Simulation summary

Task: estimate the r2SCAN on HSE06 geometries result for a complex of N substituting for O and Nb substituting for Hf in monoclinic hafnium dioxide in P2₁/c (charge -1, spin 1/2, on the O site with 4 Hf at a mean 2.20 Å, about C1 symmetry, nucleus: Hf with 7 O at 2.05 to 2.25 Å, 3.44 Å from the atom with the most spin).
Answer: Voronoi atomic spin population ρ 0.006 electrons

Q: What does rev-vdW-DF2 give for solid Sc(C8H13O3)3 (C8H13O3 has SMILES CC([O-])=CC(=O)OC(C)(C)C) (molecular crystal, space group P21/c, 4 formula units per primitive cell, hypothetical packing copied from the Fe analogue) (remark: this method missed its lab check on differences between like compounds; this functional's sublimation energies depend on the pseudopotentials)?
A: The sublimation energy excluding zero-point and thermal contributions is 161.3 kJ/mol, the enthalpy of sublimation at 298 K, estimated as the static sublimation energy minus 2RT is 156.3 kJ/mol, the E_coh (relative to isolated molecules at the in-crystal geometry) is 170.8 kJ/mol and the ΔE_intra (crystal conformation → relaxed gas-phase conformation) is -9.5 kJ/mol.

Task: estimate the harmonic transition-state theory on optB88-vdW//rev-vdW-DF2 result for the reaction Ni(CH2CHCH2)2* → Ni(CH2CHCH2)* + CH2CHCH2* on Ni-terminated δ-Ni2Si(100) (axes b < a < c) precovered with 4.8 I per nm² (1.05 nm² of surface per periodic cell) (remark: the same calculation in rev-vdW-DF2 missed its lab check on clean surfaces' barriers; the layer rearranges into a higher form than its reference, and a lower one may exist; may be too fast, as any rise to the separated fragments isn't counted).
Answer: log10 of the reactive sticking coefficient at 300 °C, neglecting site blocking by the layer -1.2

Q: What does HISS give for V_O with added H near the a-HfO₂/a-InGaZnO₄ interface (distance from interface 1 into the amorphous HfO₂: 1.1 Å) (remark: one site in one model; the defect moves or rebonds away from this site; a lower state of another sort isn't counted; a lower structure may be missing; the passivant doesn't stay bonded at the defect; includes a wider rearrangement of the stack; not checked against measurements)?
A: The binding energy with respect to atomic H (positive = exothermic binding) at E_F = E_V of amorphous InGaZnO₄ is 6.37 eV, the E_bind of H (isolated-atom reference, positive = stable against loss of the atom), E_F at mid-gap of amorphous InGaZnO₄ is 4.60 eV and the binding energy of H relative to a free H atom (positive if bound), Fermi level at the CBM of amorphous InGaZnO₄ is 2.82 eV.

Task: estimate the r2SCAN on HSE06 geometries result for F on O's site next to N on O's site in theta-Al2O3 in C2/m (charge +1, spin 1/2, on the O site with 3 Al at a mean 1.83 Å and the O site with 3 Al at a mean 1.79 Å, about C1 symmetry, nucleus: Al with 4 O at 1.86 to 1.99 Å and 1 N at 1.88 Å, 1.88 Å from the atom with the most spin).
Answer: Voronoi atomic spin population ρ -0.002 electrons

Q: What does DFT (LDA) give for wurtzite AlN with 8.33% Mg and 8.33% Zr on the cation sublattice ((0001) epitaxial film, +3% biaxial strain, alloy modeled by one Al₄₀Mg₄Zr₄N₄₈ SQS, polarization reversal of 48 formula units along the lowest path found without constraints) (remark: not checked against measurements)?
A: The polarization switching barrier is 61.4 meV per formula unit.

Q: What does r2SCAN+rVV10 give for the Pt(111)/w-Al₀.₆₇Sc₀.₃₃N(0001)/Pt(111) capacitor in short circuit (8 cation planes thick, ordered alloy with zigzag chains of the rarer cation, fcc Pt strained to fit the film, abrupt single-domain model, with Mo in place of the metal of the electrode's first plane at its top interface, polarized toward the top interface, at the interface that the polarization points away from) (remark: not checked against measurements; an electrode reconstructed)?
A: The height of the first electrode layer above the film's outermost cations is 2.56 Å, the intralayer buckling of the electrode's 1st layer is 0.40 Å, the QTAIM charge per unit area on the closer half of the electrode is 0.06 e/nm², the average net charge on the film's outermost nitrogen atoms from Bader analysis is -1.83 e and the signed distance from the film's outermost cation plane to its outermost nitrogen atom (outward positive) is 0.49 Å.

Q: What does DFT-HSE06 give for vanadium substituting for Ti in tetragonal strontium titanium oxide in I4/mcm (charge 0, spin 1/2, about C1 symmetry, nucleus: O with 1 V at 1.75 Å, 1 Ti at 2.19 Å and 2 Sr at 2.70 to 2.73 Å, 1.75 Å from the atom with the most spin) (remark: some of the distortion may be the host's own)?
A: The isotropic ¹⁷O hyperfine constant A_iso is 7.16 MHz, the A_dip(¹⁷O) (A∥ = A_iso + 2A_dip) is -1.87 MHz, the ¹⁷O quadrupole coupling constant is -0.72 MHz, the EFG asymmetry parameter η is 0.08, the Voronoi atomic spin population ρ is -0.048 electrons and the l = 0 projected spin population in the atom's PAW sphere is -0.001 electrons.

Task: estimate the r2SCAN+rVV10 result for a supported Cu_2 cluster on θ-TaN(0001) terminated by a complete NH layer at the next N positions (non-reacted adsorption configuration) (remark: this method missed its lab check; the program warned about an electronic state; the slab's magnetism may be an artefact; an idealized termination).
Answer: E_upright/heaped − E_flat 0.17 eV

Q: What does DD-RSH-CAM give for Pd substituting for In in ordered In₀.₅Al₀.₅P in P-4m2?
A: The 300 K emission peak width (FWHM) for capture of a CBM electron by the 0 charge state is 0.25 eV.

Task: estimate the transition-state theory on rev-vdW-DF2//r2SCAN+rVV10 result for the reaction O-H* + O-Ta(NtBu)(NMe2)2* → (O)2Ta(NtBu)(NMe2)* + HNMe2 (later ligand exchange; following O-H* + Ta(NtBu)(NMe2)3 → O-Ta(NtBu)(NMe2)2* + HNMe2; the grafted Ta is bonded to one O of the surface) on a-SiO₂ surface with an areal OH density of 4.1 × 10¹⁴ cm⁻² (calculated in a cell of 1.45 square nanometers) (remark: r2SCAN+rVV10 missed its lab check on barriers; may be largely strain; one patch of a glass that a learned potential made).
Answer: log₁₀(k/s⁻¹) for barrier crossing at 100 °C 7.3, log₁₀(k/s⁻¹) for barrier crossing at 200 °C 8.3, log₁₀(k/s⁻¹) for barrier crossing at 300 °C 8.9 and log₁₀(k/s⁻¹) for barrier crossing at 400 °C 9.4

Q: What does DFT-r2SCAN give for diffusion of the pair of substitutional S and a vacancy on Al sites along the Σ3 (112)[1-10] symmetric tilt grain boundary in CsCl-type RuAl (remark: not checked against measurements; the defect's lowest form includes an antisite, and might come apart; not relaxed in its magnetic state; a lower path may exist)?
A: The lowest-direction migration energy relative to bulk is -0.78 eV and the migration barrier in the easiest direction minus the bulk's, plus the segregation energy is -1.15 eV.

Q: What does DFT (LDA) give for layered hexagonal Al₀.₇₅Sc₀.₂₅N alloyed with Ca and Si (2.08% and 2.08% of the cation sublattice, respectively), flat layers imposed (fully relaxed, single Al₃₄Sc₁₂SiCaN₄₈ SQS) (remark: not checked against measurements)?
A: The relative energy with respect to the wurtzite phase is 76.9 meV per formula unit.

Task: estimate the PBEsol ΔSCF on r2SCAN+rVV10 geometries result for a C atom (bonded to O and Co, and to 3 Mo of the surface; one of 2 alike) of intact adsorbed Co(CO)3(NO) on adsorbate-free Mo(110) (adsorption density 0.89 nm⁻²) (remark: not checked against measurements).
Answer: C 1s CLS with the bare substrate's work function added, vs. gaseous Co(CO)₃(NO) (C site bonded to O and Co) -4.12 eV

Task: estimate the rev-vdW-DF2//r2SCAN+rVV10 result for the reaction Ga(C2H5)2* + F* + C2H6(g) → Ga(C2H5)3* + HF(g) at the added Ga atom (originally bonded to 6 F) on GaF₃(01-12) with a single GaF₃ unit added (simulation cell with a 2.01 nm² cross-section parallel to the surface) (remark: not checked against measurements; a state may be metastable).
Answer: energy of reaction for ligand uptake 1.65 eV

Task: estimate the transition-state theory on r2SCAN+rVV10 with PBEsol's prefactor result for a single Au adatom at a close-packed step of V(110) (remark: this method missed its lab check on barriers).
Answer: per-path rate constant for interlayer hopping down the step at 25 °C 0.0065 s⁻¹, per-path rate constant for interlayer hopping down the step at 100 °C 4.9 s⁻¹, per-path rate constant for interlayer hopping down the step at 250 °C 9200 s⁻¹ and per-path rate constant for interlayer hopping down the step at 400 °C 600000 s⁻¹